First-principles data

tetragonal yttrium nickel germanide Y5Ni2Ge in I4/mcm, No. 140
functional: DFT (r2SCAN)
4p orbital population per Ge atom (occupied states): 3.3
Ge 4p-band center vs. EF (occupied states): -2.14 eV

tetragonal LaPd4Al8 intermetallic in I4/mmm, No. 139
functional: DFT (r2SCAN)
3p orbital population per Al atom (occupied states): 2.1
Al 3p-band center vs. EF (occupied states): -3.83 eV

C15H19ClO3 in P-1
functional: r²SCAN+rVV10
2p orbital population per C atom (occupied states): 2.8
centre of gravity of the occupied C 2p states with respect to the top of the valence band: -4.47 eV
1s orbital population per H atom (occupied states): 0.7
centre of gravity of the occupied H 1s states with respect to the top of the valence band: -4.88 eV
2p orbital population per O atom (occupied states): 4.5
centre of gravity of the occupied O 2p states with respect to the top of the valence band: -3.46 eV

orthorhombic Cu8Ge2As in Immm, No. 71
functional: DFT (r2SCAN)
4s orbital population per As atom (occupied states): 1.8
As 4s-band center vs. EF (occupied states): -11.85 eV
4p orbital population per As atom (occupied states): 4.1
As 4p-band center vs. EF (occupied states): -4.73 eV

monoclinic barium strontium vanadium sulfide BaSrVS4 in P21/m, No. 11
functional: r²SCAN+rVV10
5p orbital population per Ba atom (occupied states): 6.0
centre of gravity of the occupied Ba 5p states with respect to the top of the valence band: -13.43 eV
3d orbital population per V atom (occupied states): 3.7
centre of gravity of the occupied V 3d states with respect to the top of the valence band: -3.13 eV
3p orbital population per S atom (occupied states): 5.0
centre of gravity of the occupied S 3p states with respect to the top of the valence band: -3.23 eV

rhombohedral Mg2Hf2Pt3 intermetallic in R-3m, No. 166
functional: DFT (r2SCAN)
5d orbital population per Hf atom (occupied states): 3.1
Hf 5d-band center vs. EF (occupied states): -3.45 eV
5d orbital population per Pt atom (occupied states): 9.0
Pt 5d-band center vs. EF (occupied states): -4.26 eV

MgAu2Sn in Pm
functional: DFT (r2SCAN)
5d orbital population per Au atom (occupied states): 9.7
Au 5d-band center vs. EF (occupied states): -5.07 eV
5s orbital population per Sn atom (occupied states): 1.7
Sn 5s-band center vs. EF (occupied states): -7.31 eV
5p orbital population per Sn atom (occupied states): 2.9
Sn 5p-band center vs. EF (occupied states): -3.82 eV

NiPdGa2 in P21
functional: DFT (r2SCAN)
4p orbital population per Ga atom (occupied states): 2.2
Ga 4p-band center vs. EF (occupied states): -4.06 eV

monoclinic AgGaAl4 intermetallic in P21/m, No. 11
functional: DFT (r2SCAN)
3p orbital population per Al atom (occupied states): 2.1
Al 3p-band center vs. EF (occupied states): -4.57 eV

orthorhombic Sr6PtAu5 intermetallic in Cmmm, No. 65
functional: DFT (r2SCAN)
5d orbital population per Pt atom (occupied states): 9.6
Pt 5d-band center vs. EF (occupied states): -2.59 eV
5d orbital population per Au atom (occupied states): 9.9
Au 5d-band center vs. EF (occupied states): -4.67 eV

Rb2CuP in Cmcm
functional: r²SCAN+rVV10
4p orbital population per Rb atom (occupied states): 6.0
centre of gravity of the occupied Rb 4p states with respect to the top of the valence band: -12.44 eV
3d orbital population per Cu atom (occupied states): 9.8
centre of gravity of the occupied Cu 3d states with respect to the top of the valence band: -2.18 eV
3p orbital population per P atom (occupied states): 4.7
centre of gravity of the occupied P 3p states with respect to the top of the valence band: -1.72 eV

monoclinic yttrium nickel germanide Y3Ni2Ge4 in C2/m, No. 12
functional: DFT (r2SCAN)
4d orbital population per Y atom (occupied states): 2.0
Y 4d-band center vs. EF (occupied states): -2.44 eV
3d orbital population per Ni atom (occupied states): 8.9
Ni 3d-band center vs. EF (occupied states): -1.84 eV
4s orbital population per Ge atom (occupied states): 1.3
Ge 4s-band center vs. EF (occupied states): -8.95 eV

Am2ZrTiO6 in I4/m
functional: r²SCAN+U
6d orbital population per Am atom (occupied states): 0.9
Am 6d-band center vs. EF (occupied states): -5.79 eV
5f orbital population per Am atom (occupied states): 6.8
Am 5f-band center vs. EF (occupied states): -0.39 eV
4d orbital population per Zr atom (occupied states): 1.8
Zr 4d-band center vs. EF (occupied states): -6.36 eV

Mn3FeTe6 in R3
functional: DFT (r2SCAN)
3d orbital population per Mn atom (occupied states): 5.5
Mn 3d-band center vs. EF (occupied states): -3.45 eV
3d orbital population per Fe atom (occupied states): 6.4
Fe 3d-band center vs. EF (occupied states): -3.81 eV
5s orbital population per Te atom (occupied states): 1.9
Te 5s-band center vs. EF (occupied states): -11.28 eV

rhombohedral RhTe6Cl3 in R-3c, No. 167
functional: r²SCAN+rVV10
4d orbital population per Rh atom (occupied states): 8.3
centre of gravity of the occupied Rh 4d states with respect to the top of the valence band: -2.48 eV
5s orbital population per Te atom (occupied states): 1.9
centre of gravity of the occupied Te 5s states with respect to the top of the valence band: -11.12 eV
5p orbital population per Te atom (occupied states): 3.8
centre of gravity of the occupied Te 5p states with respect to the top of the valence band: -3.10 eV

MgTa2Pd9 in P4/mmm
functional: DFT (r2SCAN)
5d orbital population per Ta atom (occupied states): 3.7
Ta 5d-band center vs. EF (occupied states): -4.07 eV
4d orbital population per Pd atom (occupied states): 9.3
Pd 4d-band center vs. EF (occupied states): -3.89 eV